First-principles data

| compound | case | method | result |
|---|---|---|---|
| first intermediate in the aqueous cleavage of the Ga-O bond of [Ga(OH)3-OSi(OH)3]⁻ (a cluster model of a silicate of Ga) by HF | 3 further explicit waters, etchant at 1 mol/L, a path on which the metal first binds the new group; at this point: with the bond whole and a new group other than water on the metal | ωB97M-V/SMD//B3LYP-D4 | Ga-O Wiberg bond order (bond to the leaving group) 0.62; intrinsic atomic orbital charge on the central Ga 1.40 e; intrinsic atomic orbital charge on the leaving O -1.03 e; Ga-F Wiberg bond order (new bond) 0.56 |
| third transition state in the aqueous cleavage of the Ga-O bond of Ga(OH)2(H2O)-OSi(OH)3 (a cluster model of a silicate of Ga) by HCl | 3 further explicit waters, etchant at 1 mol/L, its parts already together, a path on which the metal first binds the new group; at this point: Ga-O breaks | ωB97M-V/SMD//B3LYP-D4 | Ga-O Wiberg bond order (bond to the leaving group) 0.08; intrinsic atomic orbital charge on the central Ga 1.23 e; intrinsic atomic orbital charge on the leaving O -0.88 e |